Simulation summary

crystal, space group, system, functional, hole mass (harmonic mean over directions) [m_e]
BiLaBaCl8, "C2, monoclinic", "uniaxial strain ∥ [010]: +2%, transverse dimensions constant", vdW-DF-C09, 1.653
H2ZrWO6, "R-3, rhombohedral", -, GGA-PBEsol, 0.749
Al2GaBN4, "Pm, monoclinic", -, GGA-PBEsol, 0.684
Zn3HgS4, "P3m1, trigonal", +1.5% isotropic strain within the (0001) plane, PW91, 0.388